Formula, Method, Remark, Result
46.2Al2O3·48.5ZrO2·5.3Nb2O5 glass, r²SCAN+rVV10, a learned potential made the glass, mean Born effective charge of aluminum 2.96 e; mean Born effective charge of niobium 5.28 e; mean Born effective charge of oxygen -2.16 e; mean Born effective charge of zirconium 4.82 e
(SnO2)0.883(In2O3)0.117 glass, r²SCAN+rVV10, a learned potential made the glass, specific heat capacity in the harmonic approximation at 500 K 0.436 J/(g K); specific heat capacity in the harmonic approximation at 600 K 0.450 J/(g K)